Simulation summary

| Compound | Symmetry | Functional | Result |
|---|---|---|---|
| Ba₂ZnAs₂ | Ibam, No. 72 | HSE06 hybrid DFT | calculated minimum direct band gap 1.33 eV; calculated E_g (with SOC) 1.11 eV |
| YMgIn₂ | P4/mmm, No. 123 | r2SCAN meta-GGA | ρλ product along the least favorable axis 18.2 ×10⁻¹⁶ Ω m² |
| Li2ZnBr4 | Pnma | r2SCAN meta-GGA | CBM effective mass 0.46 m_e |
| CaCuAsO₄ | Imma, No. 74 | r2SCAN meta-GGA | number of 3d electrons per copper atom in filled states 9.7; occupied Cu 3d band centre relative to the VBM -1.42 eV; number of 4s electrons per arsenic atom in filled states 0.5; occupied As 4s band centre relative to the VBM -10.35 eV; number of 4p electrons per arsenic atom in filled states 1.2; occupied As 4p band centre relative to the VBM -6.55 eV |
| Y₃Ag₂Al₇ | R3̄m, No. 166 | r2SCAN meta-GGA | average atomic basin volume of yttrium from Bader analysis 17.0 Å³; average atomic basin volume of silver from Bader analysis 24.9 Å³; average atomic basin volume of aluminum from Bader analysis 18.8 Å³ |
| C14H8Cl2CuO4 | P21/c | r2SCAN+rVV10 | average atomic basin volume of copper from Bader analysis 11.2 Å³; average atomic basin volume of hydrogen from Bader analysis 6.1 Å³; average atomic basin volume of carbon from Bader analysis 9.3 Å³; average atomic basin volume of oxygen from Bader analysis 14.3 Å³; average atomic basin volume of chlorine from Bader analysis 29.7 Å³ |
| K2CdO2 | Pbcn | r2SCAN meta-GGA | bulk modulus K 47 GPa |
| Sr₂Rh₄InBi₃ | P4̄m2, No. 115 | r2SCAN meta-GGA | number of 6s electrons per bismuth atom in filled states 1.7; Bi 6s-band center vs. E_F (occupied states) -11.59 eV; number of 6p electrons per bismuth atom in filled states 3.5; Bi 6p-band center vs. E_F (occupied states) -3.47 eV |
| Ag₂HfS₃ | C2/m, No. 12 | r2SCAN shifted to the HSE06 gap | long-wavelength index of refraction 2.85; electronic dielectric constant 8.14; real part of the complex refractive index at 589 nm 3.23; zero-frequency electronic birefringence Δn(0) 0.041; birefringence (λ = 589 nm) 0.074; energy at which direct absorption first reaches 1 per micrometre 2.27 eV |
| HfMnB₄ | Pbam, No. 55 | r2SCAN meta-GGA | electric field gradient V_zz at Hf -7.42 ×10²¹ V/m²; EFG asymmetry parameter η at the Hf site 0.25; absolute value of the nuclear quadrupole coupling constant of hafnium 605 MHz; highest Hf NQR frequency 129 MHz; electric field gradient V_zz at Mn -3.11 ×10²¹ V/m²; EFG asymmetry parameter η at the Mn site 0.37 |
| Au3InSb | Cmcm | r2SCAN meta-GGA | number of 5d electrons per gold atom in filled states 9.7; Au 5d-band center vs. E_F (occupied states) -4.69 eV; number of 5s electrons per indium atom in filled states 1.4; In 5s-band center vs. E_F (occupied states) -5.76 eV; number of 5p electrons per indium atom in filled states 2.1; In 5p-band center vs. E_F (occupied states) -3.73 eV |
| UCoGa | P6̄2m, No. 189 | r2SCAN meta-GGA | DOS at E_F 0.68 per eV per atom |